DFT results

Q: What does PBEsol give for the Cu_Ag defect in MgY3Ag4 (No. 123) (substituted fraction x = 1/16)?
A: The D(E) averaged from about 0.4 eV below to about 0.4 eV above EF is 0.737 states/eV per atom.

Task: estimate the r2SCAN result for the Ge_In defect (site 4 of 8) in ordered InP0.75As0.25 (No. 156) (substituted fraction x = 1/24).
Answer: cell length a 4.198 angstrom, unit-cell parameter c 27.58 angstrom, mean distance between the dopant and its 4 nearest neighbours 2.484 angstrom and relative variation of the volume per atom -0.397 %

Task: estimate the PBEsol result for the Pt_Rh defect in Y2IrRh (No. 123) (substituted fraction x = 1/8).
Answer: D(E) averaged from about 0.4 eV below to about 0.4 eV above EF 0.428 states/eV per atom

Task: estimate the r2SCAN result for Ba substituting for Rb in RbGaPH (P3m1) (1 in 9).
Answer: cell length a 4.022 angstrom, unit-cell parameter c 6.040 angstrom, mean distance between the dopant and its 3 nearest neighbours 2.566 angstrom and relative variation of the volume per atom -0.850 %

Q: What does r2SCAN give for GaAl3N2Sb2 (No. 35)?
A: The cell length a is 6.246 angstrom, the b-axis length is 8.304 angstrom and the unit-cell parameter c is 5.825 angstrom.

Task: estimate the r2SCAN result for MnFe2Co8Ni (010) (No. 35) (15.7 Å thin film).
Answer: D(E) averaged from about 0.2 eV below to about 0.2 eV above EF 0.751 states/eV per atom, DOS spin polarization near EF -65.49 % and largest local magnetic moment (spin contribution) 3.338 μ_B

Q: What does PET-OMAD-S (machine-learned potential) give for Ti2TaIr (P4/mmm)?
A: The lowest zone-centre optic mode frequency (negative when imaginary) is 116.6 1/cm.

Task: estimate the WC result for the Mn_Ti defect in TiZnIn2 (No. 123) (25% Mn-doped).
Answer: D(E) averaged from about 0.4 eV below to about 0.4 eV above EF 0.499 states/eV per atom, DOS spin polarization near EF 15.77 %, net spin magnetization integrated over the cell 3.535 μ_B and largest local magnetic moment (spin contribution) 3.525 μ_B

Q: What does HSE12s give for Cs2VCl4Br2 (100) (No. 139) (11.0 Å thin film)?
A: The electron affinity χ is 5.3 eV.

Q: What does LDA give for a neutral Pb-on-Se antisite (site 1 of 2) in Pb5Se3Te2 (Immm) (30-atom cell, from the pure elements)?
A: The defect formation energy is 2.3 eV.

Q: What does HISS give for FePt3Ga (001) (No. 15) (8.7 Å thin film)?
A: The D(E) averaged from about 0.2 eV below to about 0.2 eV above EF is 0.348 states/eV per atom and the DOS spin polarization near EF is -7.58 %.

Task: estimate the HSE06 result for BaHfWN4 (No. 11).
Answer: volume 17 Å^3/atom

Task: estimate the TASK result for Li4ZnN2 (No. 12).
Answer: strong-absorption edge at α = 10 × 10⁴ cm⁻¹ 3.153 eV, reflectance (589 nm) 15.52 %, refractive index at 589 nm 2.300, Im(ñ) at 589 nm 0.000, refractive index at 193 nm 1.948 and Im(ñ) at 193 nm 1.089

Q: What does HSE06 give for the neutral V_Mg defect in SrMg2Au4Al (No. 166) (32-site supercell, all Δμ = 0 relative to the elemental phases) (remark: doubtful: it includes the strain energy of another functional's geometry)?
A: The defect formation energy is 1.3 eV.

Q: What does BEEF-vdW give for V2ZnN (10-10) (No. 194) (7.4 Å thin film)?
A: The D(E) averaged from about 0.2 eV below to about 0.2 eV above EF is 0.859 states/eV per atom.

Task: estimate the PBEsol result for Hf11WO3 (No. 1) (dopants on nearby sites) (remark: doubtful: the cells may differ in a second way, such as a distortion that only some of them made, so their differences needn't come from the stated change).
Answer: D(E) averaged from about 0.4 eV below to about 0.4 eV above EF 0.682 states/eV per atom

Q: What does mBEEF give for the Cd_Mg defect in anti-bixbyite magnesium nitride (substituted fraction x = 1/24)?
A: The computed largest gap near EF is 2.002 eV and the computed occupied-unoccupied gap is 2.002 eV.
Experiment gives undoped Mg3N2 (anti-bixbyite, Ia-3) a band gap of 2.8 eV.

Q: What does vdW-DF give for a (110) film of Ti4IrCu (about 8 Å thick, with Au for the outermost Cu)?
A: The D(E) averaged from about 0.2 eV below to about 0.2 eV above EF is 1.072 states/eV per atom, the DOS spin polarization near EF is 18.48 % and the largest local magnetic moment (spin contribution) is 0.724 μ_B.

Q: What does r2SCAN give for the neutral Al_V defect in V2CuAl (No. 123) (supercell of 32 atoms)?
A: The D(E) averaged from about 0.4 eV below to about 0.4 eV above EF is 0.707 states/eV per atom.

Task: estimate the LDA result for Ga3Al2P3Sb2 (11-20) (No. 160) (8.1 Å thin film).
Answer: computed Eg 0.9 eV

Task: estimate the r2SCAN+SOC result for the (11-20) surface of In5N2PAs2 (R3m) (3.9 Å film) (remark: doubtful: it includes the strain energy of another functional's geometry).
Answer: surface energy σ 0.4 J/m²

Task: estimate the LDA result for Cs2BaSn2S4 (010) (No. 12) (4.1 Å thin film).
Answer: ionization energy 4.1 eV

Task: estimate the PBEsol result for the Si_As defect in LuPtAs (No. 194) (8.33% Si-doped).
Answer: D(E) averaged from about 0.4 eV below to about 0.4 eV above EF 0.329 states/eV per atom

Q: What does r2SCAN give for MnCo4Pd (110) (No. 10) (6.6 Å thin film)?
A: The WF is 4.3 eV.

Task: estimate the LDA result for NbRhAs2 (100) (No. 62) (8.5 Å thin film) (remark: doubtful: it includes the strain energy of another functional's geometry).
Answer: surface energy σ 1.9 J/m²

Q: What does PBEsol give for MgScPt (001) (No. 62) (12.4 Å thin film)?
A: The WF is 3.5 eV.

Q: What does rVV10 give for a free-standing 2D crystal of PdSnSe3 (No. 11) (1 layer thick)?
A: The E_form is -0.2 eV per atom.

Q: What does rMS-RPBEl give for the Ta_Cr defect in FrCrN2 (No. 227) (substituted fraction x = 1/8)?
A: The D(E) averaged from about 0.4 eV below to about 0.4 eV above EF is 0.401 states/eV per atom.

Task: estimate the MACE-MPA-0 (machine-learned potential) result for the neutral Zn_Hg defect (next to 3 Se and 1 Te) in HgZnSeTe (No. 160) (32-site supercell, all Δμ = 0 relative to the elemental phases).
Answer: defect formation energy -0.8 eV

Task: estimate the PBEsol result for the neutral V_Sc defect (site 2 of 3) in Sc2InN3 (No. 123) (48-site supercell, all Δμ = 0 relative to the elemental phases).
Answer: defect formation energy 9.3 eV

Q: What does r2SCAN+D3(BJ) give for the H_O defect (site 3 of 6) in Ca7CuPt2O12 (No. 5) (substituted fraction x = 1/24)?
A: The net spin magnetization integrated over the cell is 1 μ_B and the largest local magnetic moment (spin contribution) is 0.613 μ_B.

Q: What does LDA give for Co2GaGe2 (No. 164)?
A: The D(E) averaged from about 0.2 eV below to about 0.2 eV above EF is 0.327 states/eV per atom, the G_Hill is 67.03 GPa, the Hill-averaged Young's modulus is 176.8 GPa, the C11 is 232.8 GPa, the C12 is 106.1 GPa and the C13 is 115.7 GPa.